Computed values

Formula & Symmetry & Case & Theory & Remark & Energy per atom referenced to the Cm-ordered phase with 41% unlike pairs [meV/atom] \\
\hline
BiSbTe3 & Cm & Cm order with 48% unlike pairs & LAK & doubtful: it includes the strain energy of another functional's geometry & 1.145 \\